[r²SCAN+SOC] PtPd5 (C2/m): electronic DOS in a window of about ±0.4 eV centered on the Fermi energy = 1.596 states/eV per atom
[HSE] Rh2CrTe4 (110) surface (C2/m, No. 12), film 11.3 angstroms in thickness: calculated Eg = 0.0 eV
[LDA] Ag4Ti (Immm, No. 71): electronic DOS in a window of about ±0.4 eV centered on the Fermi energy = 0.530 states/eV per atom
[GGA-PBEsol] Bi2PtSr6 (P-62m, No. 189): bulk modulus = 31 GPa
[HSE] Sn2ZnBeAs4 (100) surface (I-4, No. 82), film 11.4 angstroms in thickness: valence band maximum below the vacuum level = 5.2 eV
[GGA-PBEsol] Mo4W5 (100) surface (C2/m, No. 12), film 18.9 angstroms in thickness: electronic DOS in a window of about ±0.2 eV centered on the Fermi energy = 0.812 states/eV per atom
[HSE] SrGeSe3 (C2/m), (001) surface, 9.4 Å film: calculated Eg = 2.6 eV
[OFR2] AuCa2Sr (P4/mmm, No. 123), neutral Ca vacancy (V_Ca), supercell size: 32 atoms: electronic DOS in a window of about ±0.4 eV centered on the Fermi energy = 0.899 states/eV per atom
[rVV10] Co2Te2ClBr (Pmm2, No. 25), nanosheet, thickness of 2 layers: calculated Eg = 0.0 eV
[HSE03] MgZn2Se3 (I-4m2), (100) surface, 6.1 Å film: valence band maximum below the vacuum level = 6.2 eV
[GGA-PBEsol] AlSiO3 (10-10) surface (P-31m, No. 162), film 16.4 angstroms in thickness: electron affinity χ = 2.2 eV
[BEEF-vdW] BaPt2As2 (I4/mmm), neutral H interstitial, 25-atom cell: electronic DOS in a window of about ±0.4 eV centered on the Fermi energy = 0.429 states/eV per atom
[HISS] Pt2ZnGe2, (11-20) film, about 9 Å thick (on the ordered crystal's own axes), with Ag for the outermost Pt: E_vac − EF = 4.4 eV
[SevenNet-l3i5 (machine-learned potential)] AlIr4 (I4/m, No. 87): heat of formation = -0.3 eV per atom
[LAK] HfMg14Ca (P4/mmm, No. 123), neutral Mg vacancy (V_Mg) (site 5 of 5), supercell size: 32 atoms: electronic DOS in a window of about ±0.4 eV centered on the Fermi energy = 0.516 states/eV per atom
[HSE] HgBa2AsSb (010) surface (P21/m, No. 11), film 14.1 angstroms in thickness: calculated lowest direct band-gap energy E_dir = 1.379 eV